When Cs2PbSe3 [Cmcm] is calculated with DFT (PBEsol), the density is 5.105 g/cm³, the mean distance to the nearest neighbour is 2.982 Å, the lattice constant a is 13.46 Å, the lattice constant b is 9.625 Å, the lattice constant c is 7.132 Å and the mean distance from the Se site to its first shell of neighbours is 2.736 Å.

When In3Lu2Zn3 [#25] is calculated with DFT (PBE), the density is 8.763 g/cm³, the mean distance to the nearest neighbour is 2.939 Å, the lattice constant a is 4.315 Å, the lattice constant b is 6.267 Å, the lattice constant c is 6.240 Å and the mean distance from the Zn site to its 12 nearest neighbours is 3.069 Å.

When B2 ZnPd [Pm-3m] is calculated with DFT (PBE), the density is 9.855 g/cm³, the mean distance to the nearest neighbour is 2.659 Å, the lattice constant a is 3.070 Å and the mean distance from the Zn site to its 8 nearest neighbours is 2.659 Å.

When Se5TaV [#107] is calculated with DFT (PBEsol), the density is 4.099 g/cm³, the mean distance to the nearest neighbour is 2.336 Å, the lattice constant a is 6.585 Å, the lattice constant c is 11.71 Å and the mean distance from the V site to its 5 nearest neighbours is 2.341 Å.

We ran DFT (PBE) on GaAlAs2 [Pmc21] and found that its density is 4.304 g/cm³ and its mean distance to the nearest neighbour is 2.483 Å.

When PdPt3Ge4 [Pm] is calculated with DFT (PBEsol), the density is 12.67 g/cm³, the mean distance to the nearest neighbour is 2.486 Å, the lattice constant a is 5.734 Å, the lattice constant b is 3.684 Å, the lattice constant c is 6.094 Å and the β of the conventional cell is 90.07 °.

We ran rVV10 on SrSnBr4 [P4/nmm] and found that its density is 4.577 g/cm³, its mean distance to the nearest neighbour is 2.984 Å, its lattice constant a is 5.665 Å, its lattice constant c is 11.89 Å and its mean distance from the Sr site to its 13 nearest neighbours is 3.683 Å.

When Pb2ZnS2Se [I-4m2] is calculated with DFT (PBEsol), the density is 5.947 g/cm³, the mean distance to the nearest neighbour is 2.605 Å, the lattice constant a is 4.126 Å, the lattice constant c is 20.43 Å and the mean distance from the Pb site to its 4 nearest neighbours is 2.850 Å.

We ran r2SCAN meta-GGA on MnNa2O3 [#12] (remark: not the ground state) and found that its density is 4.026 g/cm³, its mean distance to the nearest neighbour is 2.033 Å, its lattice constant a is 5.176 Å, its lattice constant b is 8.974 Å, its lattice constant c is 5.579 Å and its β of the conventional cell is 108.5 °.

When HfSi4TaTi2 [#47] is calculated with r2SCAN meta-GGA, the density is 7.597 g/cm³, the mean distance to the nearest neighbour is 2.615 Å, the lattice constant a is 3.651 Å, the lattice constant b is 4.494 Å, the lattice constant c is 7.560 Å and the mean distance from the Ta site to its 12 nearest neighbours is 2.804 Å.

We ran DFT-LDA on Al3GaO6 [#146] and found that its density is 4.741 g/cm³, its mean distance to the nearest neighbour is 1.859 Å, its lattice constant a is 4.795 Å, its lattice constant c is 13.01 Å and its mean distance from the Al site to its 6 nearest neighbours is 1.906 Å.

When CdMg2N2 [P-3m1] is calculated with DFT (PBE), the density is 4.831 g/cm³, the mean distance to the nearest neighbour is 2.199 Å, the lattice constant a is 3.548 Å, the lattice constant c is 5.960 Å and the mean distance from the Cd site to its 6 nearest neighbours is 2.608 Å.

We ran DFT (PBEsol) on Si4TaTi [#38] and found that its density is 6.621 g/cm³, its mean distance to the nearest neighbour is 2.503 Å, its lattice constant a is 3.576 Å, its lattice constant b is 3.529 Å, its lattice constant c is 13.56 Å and its mean distance from the Ta site to its 10 nearest neighbours is 2.697 Å.

When Zr2GeSiO8 [Pm] is calculated with DFT (PBEsol), the density is 5.331 g/cm³, the mean distance to the nearest neighbour is 1.903 Å, the lattice constant a is 4.541 Å, the lattice constant b is 3.048 Å, the lattice constant c is 9.254 Å and the β of the conventional cell is 90.48 °.

When HfZrSi4 [Amm2] is calculated with DFT (PBE), the density is 6.371 g/cm³, the mean distance to the nearest neighbour is 2.578 Å, the lattice constant a is 3.666 Å, the lattice constant b is 3.695 Å, the lattice constant c is 14.70 Å and the mean distance from the Zr site to its 10 nearest neighbours is 2.815 Å.

When InGa3P4 [Amm2] is calculated with DFT (PBE), the density is 4.182 g/cm³, the mean distance to the nearest neighbour is 2.407 Å, the lattice constant a is 3.971 Å, the lattice constant b is 7.954 Å, the lattice constant c is 11.26 Å and the mean distance from the P site to its 4 nearest neighbours is 2.436 Å.

We ran DFT-LDA on Nb2O6SrTa [#38] and found that its density is 7.467 g/cm³, its mean distance to the nearest neighbour is 2.025 Å, its lattice constant a is 2.891 Å, its lattice constant b is 11.62 Å, its lattice constant c is 7.289 Å and its mean distance from the Sr site to its 10 nearest neighbours is 2.647 Å.

When Cd3Hg2S2Se3 [#160] is calculated with DFT (PBEsol), the density is 6.362 g/cm³, the mean distance to the nearest neighbour is 2.577 Å, the lattice constant a is 4.248 Å, the lattice constant c is 52.09 Å and the mean distance from the Cd site to its 4 nearest neighbours is 2.602 Å.

When Sr2TiSnO6 [P4/m] is calculated with DFT (PBE), the density is 5.586 g/cm³, the mean distance to the nearest neighbour is 2.126 Å, the lattice constant a is 5.652 Å, the lattice constant c is 4.074 Å and the mean distance from the Ti site to its 6 nearest neighbours is 1.991 Å.

When zinc fluoride [#225] is calculated with DFT (PBE), the density is 5.231 g/cm³, the mean distance to the nearest neighbour is 2.201 Å, the lattice constant a is 5.082 Å and the mean distance from the Zn site to its 8 nearest neighbours is 2.201 Å. In the lab, ZnF2 (tetragonal, P42/mnm) shows a density of 4.84 g/cm³.

When AgInO6Ti2 [#121] is calculated with r2SCAN meta-GGA, the density is 6.202 g/cm³, the mean distance to the nearest neighbour is 2.037 Å, the lattice constant a is 5.364 Å, the lattice constant c is 7.712 Å and the mean distance from the In site to its 4 nearest neighbours is 2.178 Å.

We ran DFT (PBE) on AlBiLa2O6 [#123] and found that its density is 6.998 g/cm³, its mean distance to the nearest neighbour is 2.139 Å, its lattice constant a is 4.215 Å, its lattice constant c is 8.143 Å and its mean distance from the Bi site to its 6 nearest neighbours is 2.170 Å.

We ran rev-vdW-DF2 on CdS [Cmcm] and found that its density is 5.477 g/cm³, its mean distance to the nearest neighbour is 2.677 Å, its lattice constant a is 3.744 Å, its lattice constant b is 12.26 Å, its lattice constant c is 3.817 Å and its mean distance from the Cd site to its 5 nearest neighbours is 2.684 Å. Experiment gives CdS (wurtzite, P63mc) a density of 4.84 g/cm³.

When CdPbSTe [#25] is calculated with DFT (PBEsol), the density is 7.494 g/cm³, the mean distance to the nearest neighbour is 2.937 Å, the lattice constant a is 4.161 Å, the lattice constant b is 6.136 Å, the lattice constant c is 4.160 Å and the mean distance from the Cd site to its 6 nearest neighbours is 2.984 Å.